Simulation summary

O3 coadsorbed with acac on Ir(111) (acac preadsorbed at 1.9 nm⁻²), 1.61 nm² cell, acac: acetylacetonate by rev-vdW-DF2 (remark: this method missed its lab check on clean surfaces; an adsorbed state may be short-lived; it may split as it lands) → surface binding energy of the adsorbate, Eb (negative if bound) -2.86 eV
W (110), bare, reaction [C5H7O2]* + AlMe2(OiPr) → Me* + [C5H7O2]AlMe(OiPr)* (AlMe2(OiPr) = isopropoxodimethylaluminium) at a full inhibitor layer of acetylacetone (enol) (bound by Hacac → C5H7O2* + ½ H2; 2.7 per nm²), cell footprint 1.48 nm², gas pressure set to 10 Pa by transition-state theory on rev-vdW-DF2//r2SCAN+rVV10 (remark: not checked against measurements; from a constrained structure, not a true saddle; the product can fall back, so it assumes a further step that takes 1 s; with estimated vibrations) → lg(r_net / s⁻¹) per site, competing pathways excluded, T = 150 °C -11.3, lg(r_net / s⁻¹) per site, competing pathways excluded, T = 250 °C -12.2, lg(r_net / s⁻¹) per site, competing pathways excluded, T = 350 °C -12.7
underdense amorphous InGaZnO4 of density 5.24 g/cm³, O atom (bonded to 1 In, 1 Ga and 1 Zn at 1.87 to 2.07 Å), quenched, defect-free, sample ID 1 by r2SCAN (remark: such values missed their lab check; a learned potential made the glass; the sign means little, as η is near 1) → nuclear quadrupole coupling constant C_Q of ¹⁷O -4.39 MHz, electric-field-gradient (EFG) asymmetry η 0.94
orthorhombic Si2N2O (Cmc2_1), oxygen divacancy, charge 0, atom: Si with 3 N at 1.75 to 1.76 Å, 1.4 Å from the defect by HSE06 ΔSCF on r2SCAN geometries (remark: such values missed their lab check; the frozen core may make Si's shifts 10 to 20% too large) → Si 2p XPS chemical shift relative to the defect-free host -0.48 eV
gas-phase ion-pair formation e⁻ + AlH2(nPr) → AlH2⁻ + nPr⁺ (rearranged) + e⁻ by CCSD(T)//ωB97X-D3(BJ) (remark: not checked against measurements) → thermochemical threshold Eth(0 K) 9.45 eV
α-TeO2, Cr substituting for Te, chemical potentials referenced to the elemental phases by rev-vdW-DF2 with HSE06 band edges (remark: not checked against measurements) → defect formation energy at mid-gap -1.30 eV, favoured charge state with the Fermi energy at the middle of the band gap 0.00 e
the reaction Ir(acac)3(g) → Ir(s) + 27/4 C(s) + 3 CO2(g) + 21/4 CH4(g), acac: acetylacetonate by RPBE//rev-vdW-DF2 (remark: this method missed its lab check, putting depositions too far uphill) → ZPE-uncorrected reaction energy (electronic energies only) -5.51 eV, reaction free energy at 200 °C with each gas at 1 bar -10.64 eV, reaction free energy at 300 °C with each gas at 1 bar -11.61 eV, reaction free energy at 400 °C with each gas at 1 bar -12.55 eV
Co(0001) with an adatom, reaction CoCl2(CO)* + CO(g) → CoCl2(CO)2* at the added Co atom (originally bonded to 3 Co), 1.31 nm² cell by r2SCAN+rVV10 (remark: not checked against measurements; a state may be metastable) → reaction energy of the ligand uptake step -1.43 eV
wurtzite GaN (P63mc), vacancy of Ga next to a vacancy of N, net spin 1 μB at charge -1 and 0 μB at charge -2 by DD-r2SCAN → charge-state transition level (-1/-2) referenced to the VBM 2.11 eV, charge-state transition level (-1/-2) under the CBM 1.58 eV
Pb2ZrTiO6 (R3m), C on O's site, on the 9b site with 1 Zr + 1 Ti + 1 Pb neighbours at a mean 2.19 Å, with the pure elements as reservoirs by r2SCAN with HSE06 band edges (remark: an unsure finite-size correction; not checked against measurements) → defect formation energy at mid-gap 5.28 eV, favoured charge state with the Fermi energy at the middle of the band gap 6 e
Si40C44H60 model of a-SiC:H at 42 at% H, reaction Si-CH3 + HF → Si-F + CH4 of one molecule with one Si-CH3 bond, single representative site, Si-C length 1.88 Å, attacked Si coordination 1 H + 3 C, leaving C coordination 3 H + 1 Si, angles at C of 109, 111 and 115 deg to the bond by rev-vdW-DF2 on r2SCAN+rVV10 geometries (remark: the same calculation in r2SCAN+rVV10 missed its lab check on reaction energies; the glass is a bond-switching model) → energy of reaction (referenced to the free gas and pristine glass, with the byproduct desorbed to the gas phase, negative when favorable) -1.60 eV
beta-Si3N4 (P6_3/m), Mg substituting for Si complexed with a N monovacancy, charge -2, spin 1/2, on the N site with 3 Si at a mean 1.73 Å, about Cs symmetry, nucleus: N with 3 Si at 1.72 to 1.78 Å, 1.78 Å from the atom with the most spin by PBEsol on HSE06 geometries → isotropic part of the nitrogen-14 hyperfine tensor 9.84 MHz, dipolar hyperfine coupling T of ¹⁴N (A∥ = A_iso + 2T) 0.68 MHz, CQ(¹⁴N) -2.20 MHz, atomic spin population (Voronoi partitioning) 0.014 electrons
amorphous phase of Al2O3, reaction Al-O + NH3 → Al-NH2 + H-O of one molecule with one Al-O bond, for cleavage of one 1.83 Å bond selected for a low transition-state energy, where the attacked Al has 5 O neighbors and the departing O has 3 Al neighbors, with angles of 118° and 148° to the bond at that O by r2SCAN+rVV10 (remark: barely checked against measurements; a learned potential made the glass; other bonds change too; probably about 0.2 eV too low, to judge by coupled cluster on molecules; the search is unsure in glasses with a metal; includes a lasting rearrangement of the glass) → TS energy (relative to the isolated molecule and bare glass) 0.34 eV
bare (111)-oriented rhodium surface, surface Rh atom (bonded to 9 Rh, and to Cl of the adsorbate; level with the adsorbate-free surface's top heavy atom; one of 5 alike) beside reacted SiCl4 (split into Cl3Si (on Rh) and Cl (on Rh)), adsorbate coverage of 1.01 per nm² by PBEsol ΔSCF on r2SCAN+rVV10 geometries (remark: its lab check passed, but had no case like this; other products may be lower) → Rh 3d5/2 binding energy (referenced to the Fermi level, calibrated to one measured line) 306.87 eV, XPS chemical shift of Rh 3d5/2 from the substrate component -0.35 eV
Li-atom interstitial in amorphous SiCN:H film material with hydrogen concentration of 39 at.%, charge q = +1, EF − E_VBM = Eg/2, mean of the per-cell minimum-energy sites by HSE06 on r2SCAN geometries (remark: not checked against measurements; the glass is a bond-switching model; the glass settled further in some cells) → solution energy with a gas-phase Li atom as reference -2.21 eV
graphite(0001), one impact of a neutral 5 eV Ar atom, incident at 60° from the normal, on a line that passes 1.74 Å from C at the top and 1.03 Å from C at the top, slab at 0 K, depths below the host's highest atom, negative above it by r2SCAN molecular dynamics (remark: the total energy wasn't well conserved; one trajectory, not a mean) → projectile KE after 88.4 fs 3.57 eV, projectile KE after 119.6 fs 3.76 eV, projectile KE after 135.2 fs 3.80 eV, projectile KE after 150.7 fs 3.81 eV, projectile KE after 181.9 fs 3.82 eV
Zn at the symmetric Σ9 (114)[1-10] tilt GB in Mo (bcc), substitutional at Mo site, 4.75 solute atoms/nm² by PBEsol + Landauer transport (remark: the same calculation in r2SCAN missed its lab check on pure metals' clean boundaries; may not be converged) → excess specific resistance relative to the clean boundary 0.117 fΩ m², resistance-area product 0.956 fΩ m², average electron reflection coefficient 54.8 %, Landauer–Büttiker conductance per unit area 0.5727 ×10¹⁵ S/m²
methylated a-SiO2 (SiOCH model) with 2.8 Si-CH3 and 1.4 OH per nm², reaction O-H* + Ta(NMe2)5 → O-Ta(NMe2)4* + HNMe2 (Ta(NMe2)5 = pentakis(dimethylamido)tantalum) at a full inhibitor layer of acetic acid (bound by AcOH + OH* → C2H3O2* + H2O; 0.7 per nm²), cell footprint 1.45 nm², gas pressure set to 10 Pa by transition-state theory on rev-vdW-DF2//r2SCAN+rVV10 (remark: not checked against measurements; one patch of a glass that a learned potential made; the slab may have a lower form; with estimated vibrations) → lg(r_net / s⁻¹) per site, competing pathways excluded, T = 150 °C -5.9, lg(r_net / s⁻¹) per site, competing pathways excluded, T = 250 °C -5.1, lg(r_net / s⁻¹) per site, competing pathways excluded, T = 350 °C -4.6
single rhenium adatom on suspended monolayer ZrS2 (1T polytype) without defects by r2SCAN+rVV10 (remark: not checked against measurements) → out-of-plane migration barrier through the layer from the landing site 1.77 eV
surface reaction Al(N(CH3)2)Br2(ads) → AlBr2(ads) + N(CH3)2(ads) on the Al termination of Al3Ti(110) by harmonic transition-state theory on optB88-vdW//rev-vdW-DF2 (remark: the same calculation in rev-vdW-DF2 missed its lab check on barriers) → lg(k_fwd/s⁻¹) at 200 °C 4.2, lg(k_fwd/s⁻¹) at 300 °C 5.8, lg(k_fwd/s⁻¹) at 400 °C 7.0, lg(k_rev/s⁻¹) at 300 °C, site-normalised, unit coverages 7.8, log10 of the reactive sticking probability at 300 °C 0.0
single Mo adatom on the Ru(0001) surface alloy with 25 at.% Ir in the outermost layer by r2SCAN+rVV10 (remark: the added element's arrangement is assumed) → nearest-neighbor Ru distance at the saddle point of the minimum-barrier hop 2.21 angstrom, hTS of the easiest hop (zero at the clean surface's outermost atom) 1.76 angstrom, Bader charge at the transition state of the lowest-barrier hop 0.58 e, abs(ms) of the adatom from Hirshfeld partitioning, saddle point of the lowest-barrier hop 0.00 Bohr magnetons
cubic NiAl (Pm-3m), compression ∥ [110], all other σij = 0 by r2SCAN → separation r(Ni–Ni) of the neighboring atoms pulled apart most under compression to 10% strain 3.196 angstrom, separation r(Ni–Ni) of the neighboring atoms pulled apart most under compression to 12% strain 3.283 angstrom, separation r(Ni–Ni) of the neighboring atoms pulled apart most under compression to 14% strain 3.372 angstrom
initially bare monoclinic HfO2(-111), then modified (O replaced by 2 F: 0.8 per nm²), recoil ejection of HfF from the surface, kick along the outward normal to the group HfF as a whole with ligands that it shared with its neighbours, which has 5 Hf-O, 1 Hf-F and 1 F-Hf bonds to the surface and whose Hf lies 1.23 Å below the highest atom, 1.31 nm² cell at 0 K, one trajectory after a recoil of 19.28 eV by r2SCAN molecular dynamics (remark: may be off, as the trajectory didn't conserve energy well) → outward normal displacement Δz of HfF at 13.57 fs 0.580 angstrom, outward normal displacement Δz of HfF at 24.88 fs 1.01 angstrom, outward normal displacement Δz of HfF at 39.9 fs 1.53 angstrom, outward normal displacement Δz of HfF at 56.87 fs 2.02 angstrom, outward normal displacement Δz of HfF at 79.72 fs 2.53 angstrom, outward normal displacement Δz of HfF at 109.13 fs 3.01 angstrom
CH2NH* → CH2N* + H* on the Al-terminated RuAl(100) surface by harmonic transition-state theory on optB88-vdW//rev-vdW-DF2 (remark: the same calculation in rev-vdW-DF2 missed its lab check on barriers) → lg(k_fwd/s⁻¹) at 200 °C -3.4, lg(k_fwd/s⁻¹) at 300 °C -0.4, lg(k_fwd/s⁻¹) at 400 °C 1.6, lg(k_rev/s⁻¹) at 300 °C, site-normalised, unit coverages -0.4, log10 of the reactive sticking probability at 300 °C -2.5